Calculated properties

Crystal & System & Theory & Remark & Result \\
\hline
hydroxylated (101) face of α-cristobalite SiO$_2$ with 4.9 OH nm⁻² present as single silanols & band of the antisymmetric deformation of CH3 bonded to C (2 modes per cell) at the reacting site after the step O-H* + SiMe3(OEt) → O-SiMe2(OEt)* + CH4, 1.6 nm² supercell & r2SCAN+rVV10 & not checked against measurements; the product may have lower forms & IR band intensity per simulation cell (electric field along the surface normal) 2.7 km/mol \\
(0001) surface of β-Si$_3$N$_4$ bearing 6.0 NH$_2$ and 6.0 NH per square nanometer & band of the Mo-N stretch of N bonded to C and Mo (mixed with the C-N stretch of N bonded to C and Mo; bend of NH bonded to Mo and Si; one mode per cell) at the reacting site after the step N-H* + Mo(NtBu)2(NMe2)2 → N-Mo(NtBu)2(NMe2)* + HNMe2, 1.5 nm² supercell & GGA-PBEsol & not checked against measurements; the product may have lower forms & IR band intensity per simulation cell (electric field along the surface normal) 30 km/mol \\
Si(001)-2×1 with all other surface sites capped by H & band of the Si-Cl stretch of Cl bonded to Si (one mode per cell) at the reacting site before the step Cl* + H* → HCl(g) (with one atom from each of two neighbouring top atoms that aren't dimerised (SiH-Cl and GeH-H); each site atom also has an outer H), 2.4 nm² supercell & GGA-PBEsol & not checked against measurements; rough, from few k-points & in-plane infrared intensity I$_x$ + I$_y$ per cell 8.6 km/mol \\
hydroxylated monoclinic HfO$_2$($\bar{1}$11) with terminal and bridging OH densities of 2.3 and 2.3 nm⁻² respectively & band of the C-H stretch of CH2 bonded to Al and C (the higher in wavenumber of 2 such; one mode per cell) at the reacting site after the step O-H* + AlEt3 → O-AlEt2* + C2H6, 1.3 nm² supercell & GGA-PBEsol & not checked against measurements; the product may have lower forms & IR band intensity per simulation cell (electric field along the surface normal) 5.1 km/mol \\
amorphous InGaZnO$_4$ with a surface OH density of 6.9 nm⁻² & band of the bend of OH bonded to two Zn (one mode per cell) at the reacting site before the step O-H* + TiCl4 → O-TiCl3* + HCl, 1.2 nm² supercell & r2SCAN+rVV10 & not checked against measurements; one small patch, and a learned potential made the glass & IR band intensity per simulation cell (electric field along the surface normal) 0.6 km/mol \\